PtFeO2, (11-20) film, about 8 Å thick (on the ordered crystal's own axes), with Co for the outermost Fe by BEEF-vdW => electron work function 4.97 eV
monoclinic intermetallic Mg3Pt7 (space group No. 12), (100)-oriented surface, film thickness 13.9 Å by TASK => electron work function 3.62 eV
CaZr5N6 (calcium zirconium nitride), thin film exposing the (010) face, ~15 Å thick ({110} of the parent cubic lattice) by r2SCAN => electron work function 2.61 eV
Nb6Ru7 (space group R-3m), (10-11) surface, 13.1 Å film by HSE06 => electron work function 4.03 eV
trigonal La3N2S (space group No. 164), (11-20)-oriented surface, film thickness 5.7 Å by optB88-vdW => electron work function 2.43 eV
tetragonal V7Ge (vanadium germanide) (space group No. 139), (100)-oriented surface, film thickness 8.4 Å by PBEsol => electron work function 4.65 eV
TaPt (space group P4/mmm), (101) surface, 9.2 Å film by r2SCAN => electron work function 4.88 eV
intermetallic TiTaSn, thin film exposing the (001) face, slab thickness of about 7 Å by HSE06 => electron work function 4.17 eV
orthorhombic intermetallic Mg5In6Ga (space group No. 71), (001)-oriented surface, film thickness 6.7 Å by PBEsol => electron work function 4.00 eV
rhombohedral ordered In0.75Al0.25P (space group No. 166), (11-20)-oriented surface, film thickness 9.5 Å by HSE06 => electron work function 4.96 eV
MgSc2Ge2 (space group P4/mbm), (101) surface, 12.0 Å film by r2SCAN+D3(BJ)-ATM => electron work function 3.51 eV
tetragonal Ca4NSb2 (space group No. 139), (100)-oriented surface, film thickness 4.7 Å by r2SCAN+SOC => electron work function 3.91 eV